{"compound": "fluorinated monoclinic ZrO2(-111), with 18.0 F per nm²", "system": "reaction Zr* + 4 F* + 2 PEt3(g) → Zr vacancy + ZrF4(PEt3)2(g) at a top Zr atom (originally bonded to 6 F; already out on the surface, 6.4 Å from its lattice site), in a rebuilt form of the surface, 1.33 nm² cell", "method": "RPBE//r²SCAN+rVV10", "remark": "not checked against measurements; the surface has many rebuilt forms, and lower ones may exist; the surface is metastable, as it has a lower form", "overall reaction energy per atom removed [eV]": 0.29}